Calculated properties

Crystal, Space group, Method, Result
KYCuSe₃, P2₁/m, r2SCAN+rVV10, unscreened plasma energy of free electrons 1.76 eV; least unscreened plasma energy over polarisations 0.78 eV; lowest plasmon 1.29 eV; width of clear window above plasmon 0.00 eV; sunlight absorbed by an opaque piece 79 %; daylight through a 10 nm film 84 %
ScPtIn, P6̄2m, r2SCAN, unscreened plasma energy of free electrons 3.79 eV; least unscreened plasma energy over polarisations 3.05 eV; lowest plasmon 11.97 eV; sunlight absorbed by an opaque piece 46 %; daylight through a 10 nm film 22 %; width of hyperbolic range 0.00 eV
VFe₃Ni₄, I4/mmm, r2SCAN, unscreened plasma energy of free electrons 4.68 eV; least unscreened plasma energy over polarisations 3.62 eV; lowest plasmon 12.45 eV; plasmonic quality −ε1/ε2 at 633 nm 0.17; sunlight absorbed by an opaque piece 36 %; daylight through a 10 nm film 12 %
Ba3Zn9Al2, Immm, r2SCAN, unscreened plasma energy of free electrons 3.18 eV; least unscreened plasma energy over polarisations 2.56 eV; lowest plasmon 10.53 eV; plasmonic quality −ε1/ε2 at 633 nm 0.32; sunlight absorbed by an opaque piece 36 %; daylight through a 10 nm film 23 %
Ca₄RhAg, C2/c, r2SCAN, unscreened plasma energy of free electrons 2.98 eV; least unscreened plasma energy over polarisations 2.73 eV; lowest plasmon 8.20 eV; plasmonic quality −ε1/ε2 at 633 nm 0.78; sunlight absorbed by an opaque piece 37 %; daylight through a 10 nm film 46 %
ZrNi₄Ag, F4̄3m, r2SCAN, unscreened plasma energy of free electrons 3.63 eV; lowest plasmon 8.65 eV; plasmonic quality −ε1/ε2 at 633 nm 0.54; sunlight absorbed by an opaque piece 37 %; daylight through a 10 nm film 25 %; mean interband ε2 from 800 to 2500 nm 57
Sr2Pt2GaSn3, Cm, r2SCAN, unscreened plasma energy of free electrons 4.17 eV; least unscreened plasma energy over polarisations 3.75 eV; lowest plasmon 12.63 eV; sunlight absorbed by an opaque piece 45 %; daylight through a 10 nm film 32 %; width of hyperbolic range 0.00 eV
Ba2LaFe2O7, I4/mmm, r2SCAN+U, unscreened plasma energy of free electrons 1.98 eV; least unscreened plasma energy over polarisations 0.18 eV; lowest plasmon 1.19 eV; interband onset 0.40 eV; width of clear window above plasmon 0.90 eV; sunlight absorbed by an opaque piece 77 %
TiTaFe2, Fm-3m, r2SCAN, unscreened plasma energy of free electrons 4.87 eV; lowest plasmon 10.49 eV; sunlight absorbed by an opaque piece 44 %; daylight through a 10 nm film 19 %; mean interband ε2 from 800 to 2500 nm 21
BaCaPdAu, R3m, r2SCAN, unscreened plasma energy of free electrons 3.53 eV; least unscreened plasma energy over polarisations 3.39 eV; lowest plasmon 7.78 eV; plasmonic quality −ε1/ε2 at 633 nm 0.42; sunlight absorbed by an opaque piece 47 %; daylight through a 10 nm film 43 %
SrLaGa₄, Immm, r2SCAN, unscreened plasma energy of free electrons 2.59 eV; least unscreened plasma energy over polarisations 1.74 eV; lowest plasmon 12.28 eV; sunlight absorbed by an opaque piece 49 %; daylight through a 10 nm film 35 %; width of hyperbolic range 0.00 eV
Ca2Ir2InSn3, Cm, r2SCAN, unscreened plasma energy of free electrons 4.30 eV; least unscreened plasma energy over polarisations 3.56 eV; sunlight absorbed by an opaque piece 47 %; daylight through a 10 nm film 32 %; mean interband ε2 from 800 to 2500 nm 24